First-principles data

Formula; Space group; Functional; Theoretical E_g [eV]
Gd2Li2In; P4/mbm; HSE06; 0.00